Within r2SCAN-D4/SMD//B3LYP-D4 with no outer waters, the aqueous conversion of [Si(C2O4)2(OH)(H2O)]⁻ (octahedral, singlet, ligand bound by 4 carboxyl O) to [Si(C2O4)2(OH)]⁻ (trigonal bipyramidal, singlet, ligand bound by 4 carboxyl O) (balanced by liquid water; ligand, in any protonation state: oxalate) (remark: not checked against measurements) is found to have a standard Gibbs energy change at 25 °C of -2.4 kJ/mol.

The reaction SiH2Cl2(g) → SiH2Cl* + Cl* (dissociative adsorption; SiH2Cl goes to the Ge atom and Cl to the Si atom) at two bonded surface atoms (bare Si and bare Ge) on otherwise hydrogen-covered silicon (110) surface (A = 1.25 nm² per surface cell) was studied in transition-state theory on HSE06-D3(BJ)//r2SCAN+rVV10 with a ωB97M-V cluster correction (remark: r2SCAN+rVV10 missed its lab check on barriers), where its log10 of the gas-surface reaction rate in s⁻¹ per free site at a reactant gas pressure of 1 Torr and 400 °C equals 2.1, its log10 of the gas-surface reaction rate in s⁻¹ per free site at a reactant gas pressure of 1 Torr and 600 °C equals 1.9, its log10 of the gas-surface reaction rate in s⁻¹ per free site at a reactant gas pressure of 1 Torr and 800 °C equals 1.8, its log10 of the gas-surface reaction rate in s⁻¹ per free site at a reactant gas pressure of 1 Torr and 1000 °C equals 1.7, its log₁₀ of the first-order rate constant for reaction from the adsorbed state, in s⁻¹, at 400 °C equals 9.8 and its log₁₀ of the first-order rate constant for reaction from the adsorbed state, in s⁻¹, at 600 °C equals 10.2.

Within HSE06 hybrid DFT, interstitial Ni in monoclinic HfO2 (P21/c) (charge +1, spin 1/2, about Ci symmetry, nucleus: Hf with 7 O at 2.05 to 2.22 Å, 2.93 Å from the atom with the most spin, mean of 2 alike) is found to have an integrated spin magnetization in the atom's Voronoi volume of -0.002 electrons and a d contribution to the site's PAW-sphere spin magnetisation of -0.002 electrons.

α-NbPt$_3$ (r2SCAN-relaxed structure, a < c < b) was studied in r2SCAN meta-GGA, where its v$_F$ (Fermi-surface average) equals 4.32 ×10⁵ m/s.

The initial uptake of bis(ethylcyclopentadienyl)ruthenium after the inhibitor 3-hexyne (100 Pa; a layer with a one-molecule gap in each cell wherever it stays) on adsorbate-free Ru(0001) compared to AlN(0001) with its top-layer Al atoms fully covered by NH$_2$ and NH$_3$ in a 3:1 ratio (precursor partial pressure 10 Pa) was studied in transition-state theory on rev-vdW-DF2//r2SCAN+rVV10 (no better than guessing on published processes) (remark: this method missed its lab check on sticking probabilities; first steps on ideal surfaces, not a film's selectivity; this approach missed its lab check on selectivity; uptake on AlN may be too low; uptake on Ru(0001) is rough), where its log10 of the ratio of the uptake rate on Ru(0001) to that on AlN at 150 °C equals 29.8, its log10 of the ratio of the uptake rate on Ru(0001) to that on AlN at 250 °C equals 23.9 and its log10 of the ratio of the uptake rate on Ru(0001) to that on AlN at 350 °C equals 19.9.

An O atom (bonded to 2 In, 1 Ga and 1 Zn at 1.86 to 2.39 Å) in amorphous oxide with a metal composition of In:Ga:Zn = 2:3:1 (sample 1, generated by quenching, no defect introduced) was studied in r2SCAN meta-GGA (remark: such values missed their lab check; a learned potential made the glass; the sign means little, as η is near 1), where its oxygen-17 quadrupolar coupling C_Q equals -2.79 MHz and its quadrupolar asymmetry equals 0.96.

Within rev-vdW-DF2, atomic Mo adsorbed on Mo(110) precovered with 6.2 I per nm² (1.12 nm² cell) is found to have an adsorbate net charge from Bader charge analysis of 0.32 e, a ΔΦ$_{ads}$ of 0.17 eV and a harmonic ν$_{max}$ of the adsorbate of 202 cm-1.

Within PBEsol + Boltzmann transport with a constant relaxation time, monoclinic tungsten arsenide (W$_2$As$_3$) (#12) (crystal structure from r²SCAN, cell edges b, c, a in order of increasing length) (remark: the same calculation in r2SCAN missed its lab check on Hall coefficients for a constant mean free path; a component's sign depends on the scattering that is assumed) is found to have an orientation-averaged normal Hall coefficient at 295 K (low field, negative for n-type conduction) of -1.78 ×10⁻¹⁰ m³/C.

The nearest metal to an H on metal at interstitial H (charge -1) in amorphous In-Ga-Zn oxide (In:Ga:Zn = 2:1:1) was studied in LAK on r2SCAN geometries (remark: such values missed their lab check; a learned potential made the glass; some sites include a lasting rearrangement of the glass; most sites probably have a lower form), where its ⁷¹Ga nuclear quadrupole coupling constant C_Q (largest absolute value, 7 sites with Ga in that position) equals 29.0 MHz, its standard deviation (1σ) of the magnitude of the ⁷¹Ga quadrupolar coupling constant C_Q over 7 sites where that atom is Ga equals 9.6 MHz, its size of the quadrupole coupling C_Q of ⁷¹Ga (mean over the 3 sites where it's bonded to 3 O and 1 H) equals 23.7 MHz and its size of the quadrupole coupling C_Q of ⁷¹Ga (mean over the 4 sites where it's bonded to 4 O and 1 H) equals 10.5 MHz.

Within r2SCAN+rVV10, SiHCl$_3$/α-cristobalite SiO$_2$(101) with 4.9 Si–CH$_3$ nm⁻² (adsorbed as the whole molecule, 0.61 per square nanometre) is found to have a closest nonbonded contact between adsorbate H and surface O of 2.60 Å, a maximum adsorption-induced Si–Cl bond length change of 0.006 Å and a maximum adsorption-induced Si–H bond length change of -0.004 Å.

Within PBE0-D3(BJ)//ωB97X-D3(BJ), the gas-phase dissociative electron attachment e⁻ + ZrCl2(NH2) → ZrCl(NH2) + Cl⁻ (remark: not checked against measurements; a ground state's spin is unsure) is found to have a reaction threshold energy from thermochemistry at 0 K of 1.85 eV.

An O atom (bonded to 3 In and 1 Ga at 1.94 to 2.28 Å) in amorphous oxide with a metal composition of In:Ga:Zn = 3:1:2 (sample 4, generated by quenching, no defect introduced) was studied in r2SCAN with semicore states (remark: such values missed their lab check; a learned potential made the glass), where its oxygen-17 quadrupolar coupling C_Q equals -2.88 MHz.